Simulation summary

[PBEsol ΔSCF on r²SCAN geometries] rutile (titania), H_{i}–Al_{Ti}, charge 0, atom: O with 1 H at 0.98 Å, 1 Al at 1.95 Å and 2 Ti at 2.15 to 2.16 Å, 1.0 Å from the defect (remark: such values missed their lab check): ΔBE(O 1s) vs. defect-free bulk = 1.69 eV
[HSE06 ΔSCF on HSE06+D3(BJ) geometries] amorphous HfO2 on monolayer WSe2, O atom (bonded to 3 Hf at 1.98 to 2.15 Å; 5.1 Å from the defect's centre; 3.3 Å into the amorphous HfO2 from the interface) at a Se vacancy with added 2 F (charge 0; 1.3 Å into the monolayer WSe2 from the interface) in a stack (remark: atoms' shifts narrowly missed their lab check; one small model of the interface): O 1s binding energy shift with respect to the same atom without the defect = -0.58 eV
[HSE06 ΔSCF] N-incorporated SiO2 on 4H-SiC(11-20), O atom (bonded to 2 Si at 1.60 to 1.62 Å with an angle of 123°; 5.4 Å from the defect's centre; 3.3 Å into the amorphous SiO2 from the other interface) at interstitial H (charge -1; 3.5 Å into the amorphous SiO2 from the interface) in a stack (remark: atoms' shifts narrowly missed their lab check; one small model of the interface): O 1s binding energy shift with respect to the same atom without the defect = -0.53 eV
[r²SCAN ΔSCF] amorphous indium gallium oxide with an atomic In:Ga ratio of 1:5, O atom (of a hydroxyl; neighbours Ga at 2.02 Å (which has 5 O), Ga at 2.03 Å (5 O); H at 0.973 Å; 0.97 Å from the defect) at interstitial H (charge -1; as a hydroxyl; nearest metals Ga at 2.3 Å, Ga at 2.5 Å, Ga at 2.6 Å, Ga at 2.7 Å and Ga at 2.9 Å) (remark: a learned potential made the glass; metals trap two of the electrons, and in HSE06 such forms are almost never as stable as charge +1; includes a lasting rearrangement of the glass; without the cell's charged background, about 0.2 eV higher per unit of positive charge): O 1s XPS binding energy shift vs. the mean over O atoms in the defect-free film = 0.58 eV
[PBEsol ΔSCF on HSE06 geometries] a-Al2O3 on a-In3GaZn2O8, O atom (bonded to 1 H at 0.97 Å and 2 Al at 1.79 to 1.85 Å; bonded to the added H; 3.8 Å into the amorphous Al2O3 from the interface) at an O vacancy with added H (charge +3; 4.7 Å into the amorphous Al2O3 from the interface) in a stack (remark: atoms' shifts narrowly missed their lab check; one small model of the interface; includes a wider rearrangement of the stack; atoms move off their sites; the passivant doesn't stay bonded at the defect): O 1s core-electron binding energy shift (ΔCEBE), zeroed at the interior average of the amorphous Al2O3 film without the defect = 2.27 eV, initial-state component of the O 1s binding-energy shift, referenced to the average peak position inside the pristine a-Al2O3 = 1.80 eV, core-hole screening part of the oxygen 1s XPS peak shift from the mean position inside the defect-free amorphous Al2O3 layer = 0.47 eV
[HSE06 ΔSCF] m-HfO2(001) on a-SiO2, O atom (bonded to 1 Si at 1.61 Å and 2 Hf at 2.20 to 2.21 Å; 2.4 Å from the defect's centre; 0.1 Å into the amorphous SiO2 from the interface) at an O vacancy (charge 0; 0.7 Å into the monoclinic HfO2 from the interface) in a stack (remark: atoms' shifts narrowly missed their lab check; one small model of the interface; includes this model's interface dipole): O 1s core-electron binding energy (CEBE) minus its mean inside the monoclinic HfO2 without the defect = 0.94 eV
[PBEsol ΔSCF on HSE06 geometries] a-Al2O3 on a-InGa3Zn2O8, O atom (bonded to 2 Al at 1.77 to 1.78 Å and 1 Ga at 1.83 Å; 2.4 Å from the defect's centre; 0.2 Å into the amorphous Al2O3 from the interface) at an O vacancy (charge 0; 1.9 Å into the amorphous Al2O3 from the interface) in a stack (remark: atoms' shifts narrowly missed their lab check; one small model of the interface): O 1s binding energy shift with respect to the same atom without the defect = 0.25 eV, O 1s ΔBE, initial-state part (with defect minus without, same atom) = 0.38 eV, final-state term of ΔE_B(O 1s) relative to the same atom in the defect-free model = -0.13 eV
[HSE06 ΔSCF] Si4O5N2/Si(001) interface, O atom (bonded to 2 Si at 1.62 Å with an angle of 175°; 4.9 Å from the defect's centre; 0.5 Å into the amorphous Si4O5N2 from the interface) at an O vacancy (charge 0; 4.7 Å into the amorphous Si4O5N2 from the interface) in a stack (remark: atoms' shifts narrowly missed their lab check; one small model of the interface): O 1s binding energy shift with respect to the same atom without the defect = -0.08 eV
[r²SCAN ΔSCF on HSE06 geometries] Al2O3/Si(001) interface, O atom (bonded to 3 Al at 1.82 to 2.15 Å; 4.8 Å from the defect's centre; 6.5 Å into the amorphous Al2O3 from the interface) at an O vacancy (charge 0; 3.8 Å into the amorphous Al2O3 from the interface) in a stack (remark: atoms' shifts narrowly missed their lab check; one small model of the interface; includes a wider rearrangement of the stack; not converged with the cell's size): O 1s binding energy shift with respect to the same atom without the defect = 1.16 eV
[HSE06 ΔSCF] SiO2/Si(001) (model 4), O atom (bonded to 2 Si at 1.61 to 1.62 Å with an angle of 138°; 2.0 Å from the defect's centre; 3.5 Å into the amorphous SiO2 from the interface) at a Si dangling bond (backed by three O) with added F (charge 0; 2.6 Å into the amorphous SiO2 from the interface) in a stack (remark: atoms' shifts narrowly missed their lab check; one small model of the interface): O 1s core-electron binding energy shift (ΔCEBE), zeroed at the interior average of the amorphous SiO2 film without the defect = -0.04 eV
[HSE06 ΔSCF] a-Hf0.5Zr0.5O2 on a-SiO2, O atom (bonded to 2 Zr at 2.02 to 2.06 Å and 1 Hf at 2.20 Å; 2.0 Å from the defect's centre; 3.5 Å into the amorphous Hf0.5Zr0.5O2 from the interface) at an O vacancy (charge 0; 2.7 Å into the amorphous Hf0.5Zr0.5O2 from the interface) in a stack (remark: atoms' shifts narrowly missed their lab check; one small model of the interface): O 1s binding energy shift with respect to the same atom without the defect = 0.16 eV
[HSE06 ΔSCF on HSE06+D3(BJ) geometries] monolayer WS2 capped with amorphous HfO2, O atom (bonded to 3 Hf at 1.99 to 2.08 Å; 4.4 Å from the defect's centre; 4.1 Å into the amorphous HfO2 from the other interface) at an O vacancy (charge 0; 6.2 Å into the amorphous HfO2 from the interface) in a stack (remark: atoms' shifts narrowly missed their lab check; one small model of the interface): O 1s core-electron binding energy shift (ΔCEBE), zeroed at the interior average of the amorphous HfO2 film without the defect = -0.27 eV
[LAK ΔSCF on r²SCAN geometries] amorphous gallium zinc oxide with an atomic Ga:Zn ratio of 5:1, O atom (neighbours Ga at 1.82 Å (which has 4 O), Ga at 1.88 Å (4 O), Zn at 1.99 Å (4 O)), defect-free, quenched sample 3 (remark: not checked against measurements; a learned potential made the glass): O 1s XPS binding energy shift vs. the mean over O atoms in the defect-free film = 0.52 eV
[r²SCAN ΔSCF] amorphous 10:1:1 indium-gallium-zinc oxide, O atom (of a hydroxyl; neighbours In at 2.14 Å (which has 5 O), In at 2.20 Å (6 O); H at 0.977 Å; 0.98 Å from the defect) at interstitial H (charge +1; as a hydroxyl; nearest metals In at 2.6 Å, Ga at 2.7 Å, In at 2.7 Å, In at 3.3 Å and In at 3.4 Å) (remark: a learned potential made the glass; includes a lasting rearrangement of the glass; without the cell's charged background, about 0.2 eV higher per unit of positive charge): O 1s XPS binding energy shift vs. the mean over O atoms in the defect-free film = 1.53 eV
[HSE06 ΔSCF] amorphous InGaZnO4 with an amorphous SiO2 overlayer (model #2), O atom (bonded to 1 H at 0.99 Å, 1 Zn at 1.98 Å and 1 In at 2.01 Å; bonded to the added H; 0.9 Å into the amorphous InGaZnO4 from the interface) at a Ga vacancy with added H (charge 0; 1.3 Å into the amorphous InGaZnO4 from the interface) in a stack (remark: atoms' shifts narrowly missed their lab check; one small model of the interface; includes a wider rearrangement of the stack; atoms move off their sites): O 1s binding energy shift with respect to the same atom without the defect = 0.60 eV
[PBEsol ΔSCF on r²SCAN+rVV10 geometries] F-terminated monoclinic HfO2(001) (7.6 bridging F/nm²), O atom (bonded to H and C, and to Hf of the surface; donating an H bond to O) of intact adsorbed EtOH, coverage 0.95 per nm² (remark: not checked against measurements; one of several forms of this termination; the surface is metastable, as it has a lower form): ΔE_B(O 1s) relative to O bonded to H and C in gas-phase EtOH = 0.28 eV
[PBEsol ΔSCF on r²SCAN geometries] monoclinic HfO2(001) sandwiched between Ti3AlC(001) electrodes, O atom (bonded to 3 Hf at 1.98 to 2.13 Å; 3.4 Å from the defect's centre; 4.3 Å into the monoclinic HfO2(001) from the electrode's outer plane) at Nb on Hf's site (2.2 Å into the monoclinic HfO2(001) from the electrode's outer plane) in a stack (remark: atoms' shifts narrowly missed their lab check; one small model of the interface; the stack's own moments are left out): O 1s binding energy shift with respect to the same atom without the defect = -0.77 eV, O 1s ΔBE, initial-state part (with defect minus without, same atom) = -0.81 eV, final-state term of ΔE_B(O 1s) relative to the same atom in the defect-free model = 0.04 eV
[r²SCAN ΔSCF] C-type yttria, v_{O}–Ge_{Y}, charge -3, on the Y site with 6 O at 2.25 to 2.33 Å, atom: O with 1 Ge at 1.94 Å and 3 Y at 2.20 to 2.30 Å, 1.9 Å from the defect (remark: such values missed their lab check): ΔBE(O 1s) vs. defect-free bulk = -0.60 eV, initial-state component of the oxygen 1s XPS chemical shift, referenced to the defect-free host = -0.33 eV, screening contribution to the O 1s binding-energy shift with respect to the pristine crystal = -0.27 eV
[LAK ΔSCF on r²SCAN geometries] non-crystalline In2O3, O atom (neighbours In at 2.14 Å (which has 5 O), In at 2.15 Å (6 O), In at 2.21 Å (5 O), In at 2.38 Å (6 O); 2.42 Å from the defect) at an O vacancy (charge 0; the missing O was bonded to 4 In; nearest metals In at 2.0 Å, In at 2.2 Å, In at 2.5 Å, In at 2.5 Å and In at 3.4 Å) (remark: not checked against measurements; a learned potential made the glass; it may ionize in a larger cell): O 1s XPS binding energy shift vs. the mean over O atoms in the defect-free film = -0.33 eV
[LAK ΔSCF on r²SCAN geometries] amorphous In-Ga-Zn oxide (In:Ga:Zn = 3:2:1), hydroxyl's O at interstitial H (charge -1; with two electrons trapped on metals) (remark: a learned potential made the glass; without the cell's charged background, about 0.2 eV higher per unit of positive charge; most sites may ionize in a larger cell; some sites aren't minima in HSE06; some sites include a lasting rearrangement of the glass; most sites are probably less stable than at charge +1): average O 1s binding energy shift of 32 sites with respect to the O average in the defect-free film = 1.24 eV, ΔBE(O 1s) relative to the O mean in the defect-free film (min of 32 sites) = 0.49 eV, O 1s BE shift vs. the defect-free film's O mean (highest of 32 sites) = 2.50 eV, O 1s XPS binding energy shift from the oxygen average of the defect-free film, mean of the 9 sites coordinated to 2 In and 1 Ga = 1.39 eV, O 1s XPS binding energy shift from the oxygen average of the defect-free film, mean of the 3 sites coordinated to 2 In and 1 Zn = 1.33 eV, avg. ΔBE(O 1s) (3 sites bonded to 3 In, vs. mean O BE of the defect-free film) = 1.17 eV
[HSE06 ΔSCF on r²SCAN geometries] amorphous 1:4:1 indium-gallium-zinc oxide, O atom (neighbours Ga at 1.82 Å (which has 4 O), Ga at 1.85 Å (4 O), Zn at 2.22 Å (5 O)), defect-free, quenched sample 5 (remark: not checked against measurements; a learned potential made the glass): O 1s XPS binding energy shift vs. the mean over O atoms in the defect-free film = 0.36 eV
[PBEsol ΔSCF on r²SCAN geometries] m-HfO2(010) with TiN(001) top and bottom electrodes, O atom (bonded to 1 Al at 1.77 Å, 1 Hf at 1.99 Å and 1 Ti at 2.04 Å; bonded to the added Al; 2.0 Å into the monoclinic HfO2(010) from the electrode's outer plane) at Al on Hf's site (3.3 Å into the monoclinic HfO2(010) from the electrode's outer plane) in a stack (remark: atoms' shifts narrowly missed their lab check; one small model of the interface; the stack has a lower, rebuilt form): O 1s binding energy shift with respect to the same atom without the defect = -0.26 eV, O 1s ΔBE, initial-state part (with defect minus without, same atom) = -0.41 eV, final-state term of ΔE_B(O 1s) relative to the same atom in the defect-free model = 0.15 eV
[PBEsol ΔSCF on HSE06 geometries] HfO2/SiO2 on strained Si0.75Ge0.25(001) lattice-matched in plane to Si, O atom (bonded to 1 Si at 1.63 Å and 1 Hf at 1.96 Å with an angle of 128°; 4.2 Å from the defect's centre; 2.0 Å into the amorphous SiO2 from the SiO2/HfO2 interface nearest the channel's upper face) at a Si dangling bond (backed by two Si and one Ge) with added Cl (charge 0; 0.5 Å into the amorphous SiO2 from the Si0.75Ge0.25/SiO2 interface at the channel's upper face) in a stack (remark: atoms' shifts narrowly missed their lab check; one small model of the interface; the alloy is an ordered stand-in; a final state kept from drawing electrons into an empty level): O 1s core-level shift (CLS) referenced to the mean binding energy within the a-SiO2 on the channel's upper side in the absence of the defect = -0.74 eV, ΔE_IS(O 1s) relative to the mean line in defect-free amorphous SiO2 on the channel's upper face = -0.18 eV, ΔE_FS(O 1s) relative to the mean line in defect-free amorphous SiO2 on the channel's upper face = -0.56 eV
[HSE06 ΔSCF on r²SCAN+rVV10 geometries] α-cristobalite SiO2(101) surface with 4.9 single silanol groups per nm², O atom (in C4H13MoN2O; bonded to H and Mo; accepting 2 H bonds from O) of the adsorbed product of the step O-Mo(NMe2)3* + H2O → O-Mo(NMe2)2(OH)* + HNMe2 (earlier: Mo(NMe2)4 binds at O-H and loses NMe2 as HNMe2), coverage 0.61 per nm² (remark: not checked against measurements; not fully relaxed in its magnetic state; the product may have lower forms): XPS chemical shift of O 1s vs. O bonded to 2 H in H2O(g) = -2.37 eV
[r²SCAN ΔSCF] amorphous gallium zinc oxide with an atomic Ga:Zn ratio of 1:5, O atom (neighbours Zn at 1.82 Å (which has 4 O), Zn at 1.88 Å (4 O), Zn at 1.92 Å (4 O); 3.14 Å from the defect) at an O vacancy holding one H (charge +1; as H on metal; the missing O was bonded to 4 Zn; nearest metals Zn at 1.8 Å, Zn at 1.9 Å, Zn at 2.6 Å, Zn at 2.7 Å and Zn at 3.1 Å) (remark: not checked against measurements; a learned potential made the glass; without the cell's charged background, about 0.2 eV higher per unit of positive charge): O 1s XPS binding energy shift vs. the mean over O atoms in the defect-free film = -0.63 eV
[r²SCAN ΔSCF] metal-insulator-metal structure with Pt(111) electrodes and an amorphous HfO2 dielectric, O atom (bonded to 3 Hf at 2.00 to 2.15 Å; 2.8 Å from the defect's centre; 3.1 Å into the amorphous HfO2 from the electrode's outer plane) at interstitial N (0.9 Å outside the electrode's outer plane) in a stack (remark: atoms' shifts narrowly missed their lab check; one small model of the interface; the stack has a lower, rebuilt form; the shift's zero is unsure by a few tenths of an eV): O 1s core-level shift relative to the mean binding energy 3 to 5.5 Å from the metal in defect-free amorphous HfO2 = -0.33 eV
[HSE06 ΔSCF on r²SCAN geometries] non-crystalline Ga2O3, O atom (neighbours Ga at 1.87 Å (which has 4 O), Ga at 1.88 Å (4 O), Ga at 1.91 Å (4 O); 2.2 Å from the defect) at an O vacancy holding one H (charge +1; as H on metal; the missing O was bonded to 3 Ga; nearest metals Ga at 2.0 Å, Ga at 2.0 Å, Ga at 2.2 Å, Ga at 3.1 Å and Ga at 3.3 Å) (remark: not checked against measurements; a learned potential made the glass; without the cell's charged background, about 0.2 eV higher per unit of positive charge): O 1s XPS binding energy shift vs. the mean over O atoms in the defect-free film = 0.90 eV
[HSE06 ΔSCF on r²SCAN geometries] HfZrO4 (HZO) (Pc, #7), Y_{Zr}–Al_{Zr}, polar orthorhombic phase, Hf and Zr in alternate (001) planes, charge 0, atom: O with 1 O at 1.50 Å, 1 Al at 1.88 Å and 1 Hf at 2.31 Å, 1.9 Å from the defect (remark: such values missed their lab check): O 1s XPS chemical shift vs. the equivalent site in the defect-free crystal = 3.01 eV, O 1s BE shift referenced to the mean over O sites in the pristine host = 2.77 eV
[PBEsol ΔSCF on r²SCAN geometries] TiN(001)/a-Al2O3/TiN(001) (+5.2 O/nm²), O atom (bonded to 1 Si at 1.71 Å and 2 Al at 2.00 Å; bonded to the added Si; 3.8 Å into the amorphous Al2O3 from the electrode's outer plane) at Si on Al's site (2.2 Å into the amorphous Al2O3 from the electrode's outer plane) in a stack (remark: atoms' shifts narrowly missed their lab check; one small model of the interface; the stack has a lower, rebuilt form; the shift's zero is unsure by a few tenths of an eV): O 1s core-level shift relative to the mean binding energy 3 to 5.5 Å from the metal in defect-free amorphous Al2O3 = -0.07 eV, O 1s binding energy shift due to initial-state effects, taking as reference the mean line 3 to 5.5 Å from the metal in the defect-free amorphous Al2O3 layer = 0.22 eV, final-state (screening) contribution to the O 1s binding-energy shift with respect to the mean peak position 3–5.5 Å from the metal in amorphous Al2O3 without the defect = -0.29 eV
[r²SCAN ΔSCF on HSE06+D3(BJ) geometries] monolayer MoS2 capped with amorphous HfO2, O atom (bonded to 4 Hf at 2.02 to 2.70 Å; 2.3 Å from the defect's centre; 4.7 Å into the amorphous HfO2 from the interface) at an O vacancy (charge 0; 5.1 Å into the amorphous HfO2 from the interface) in a stack (remark: atoms' shifts narrowly missed their lab check; one small model of the interface): O 1s binding energy shift with respect to the same atom without the defect = 0.05 eV
[r²SCAN ΔSCF] amorphous In-Ga-Zn oxide (In:Ga:Zn = 2:1:2), O atom (neighbours Ga at 1.84 Å (which has 4 O), Zn at 1.87 Å (3 O), Zn at 1.91 Å (4 O); 3.33 Å from the defect) at an O vacancy (charge 0; the missing O was bonded to 2 In and 1 Zn; nearest metals In at 1.9 Å, Zn at 2.3 Å, Zn at 2.6 Å, In at 2.7 Å and Zn at 3.2 Å) (remark: not checked against measurements; a learned potential made the glass; it may ionize in a larger cell): O 1s XPS binding energy shift vs. the mean over O atoms in the defect-free film = -0.28 eV
[PBEsol ΔSCF on HSE06 geometries] a-Al2O3 on a-InGaZn4O7, O atom (bonded to 3 Al at 1.82 to 1.88 Å and 1 Zn at 2.23 Å; 4.6 Å from the defect's centre; 0.2 Å into the amorphous Al2O3 from the interface) at an O vacancy (charge +2; 2.2 Å into the amorphous InGaZn4O7 from the interface) in a stack (remark: atoms' shifts narrowly missed their lab check; one small model of the interface): O 1s binding energy shift with respect to the same atom without the defect = 0.72 eV, O 1s ΔBE, initial-state part (with defect minus without, same atom) = 0.85 eV, final-state term of ΔE_B(O 1s) relative to the same atom in the defect-free model = -0.13 eV